Calculated properties

La2Pt3HfGe4 in C222, substitutional Si on the Ge site (site 1 of 3), 1 out of 12; HSE06 hybrid DFT (remark: doubtful: it includes the strain energy of another functional's geometry); substitution energy E_sub: -0.4 eV
Sr3Ga2P4 in C2/c, In substituting for Ga, 1 in 8; r2SCAN meta-GGA; substitution energy E_sub: 0.3 eV
Rb2Po3 in Cc, substitutional Ba on the Rb site (site 2 of 2), 1 out of 12; r2SCAN meta-GGA; substitution energy E_sub: -1.6 eV
CuF3 (copper trifluoride) in R-3c, substitutional Au on the Cu site, 1 out of 8; r2SCAN meta-GGA (remark: doubtful); substitution energy E_sub: 1.4 eV
L12 TaCo3 in Pm-3m, substitutional Pt on the Ta site, 1 out of 8; PET-OMat-S (machine-learned potential); substitution energy E_sub: 1.9 eV
SnGe12Si3 in P3m1, Sb substituting for Si (site 2 of 3), 1 in 9; SOGGA11 (remark: doubtful: it includes the strain energy of another functional's geometry); substitution energy E_sub: 0.7 eV
Sc3PtNi2 in P4/mmm, substitutional Lu on the Sc site (8-fold site), 1 out of 12; HSE06 hybrid DFT; substitution energy E_sub: 0.2 eV
Pd4In3 in R-3, substitutional Sn on the In site, 1 out of 12; DFT (PBEsol); substitution energy E_sub: -0.1 eV
L12 NbRu3, substitutional Zn on the Nb site, 1 out of 8; OFR2 (remark: doubtful: it includes the strain energy of another functional's geometry); substitution energy E_sub: 1.9 eV
Ga5AlP3As3 in P3m1, Sn substituting for Ga (site 1 of 5), 1 in 15; r2SCAN meta-GGA (remark: doubtful); substitution energy E_sub: 1.9 eV
Fr2CdTe2 in Ibam, substitutional Cu on the Cd site, 1 out of 6; DFT (PBEsol); substitution energy E_sub: 1.6 eV
HgZn5S5Se in P3m1, substitutional Cl on the S site (site 5 of 5), 1 out of 20; HSE06 hybrid DFT (remark: doubtful: it includes the strain energy of another functional's geometry); substitution energy E_sub: 1.6 eV